Computed values

Compound	Symmetry	Theory	Remark	Formation energy [eV/atom]	lab value
GaAl2InN3As	Pm	DFT (r2SCAN)	-	-0.69	-
Zn3Hg2Cd3S8	P3m1	PET-MAD-S 1.6+D3(BJ) (machine-learned potential)	-	-0.75	-
HgSn2S3	I4/mmm	SCAN+rVV10	-	-0.31	-
GaAgMg2Te3Se	Cc	DFT (PBEsol)	-	-0.56	-
InMnY	C2/m	PET-OMat-S (machine-learned potential)	-	-0.16	-
Cu12PtNi	P-1	N12	doubtful: it includes the strain energy of another functional's geometry	-0.04	-
MgMn2GeO6	R3	DFT (PBEsol)	not the ground state	-1.95	-
FeRh5	P4/mmm	PET-OMat-S (machine-learned potential)	not the ground state	-0.01	-
MoZrCN	P3m1	DFT (r2SCAN)	-	-0.50	-
InAl2GaSb3As	Pm	SevenNet-l3i5 (machine-learned potential)	-	-0.17	-
ordered GaAs0.8Sb0.2	R-3m	DFT (r2SCAN)	-	-0.03	-
BiSbOS2	P4/nmm	r2SCAN+rVV10	-	-0.79	-
WBO4	I-4	BLYP	-	-2.14	-
chalcopyrite InCuTe2	-	SevenNet-0 (machine-learned potential)	-	-0.30	formation enthalpy -107.1 kJ/mol
C24Cl16N2	P2_1/c	SevenNet-l3i5+D3(BJ) (machine-learned potential)	-	-0.04	-
SrSe2	C2/c	DFT (r2SCAN)	-	-1.55	-